compound; symmetry; system; functional; ionization energy [eV]
Al2GeO5; Cmcm; (001) surface, 4.7 Å film; HSE06; 6.7
BeCdZnTe3; P3m1; (11-20) slab, 6.4 Å slab; mBEEF; 5.7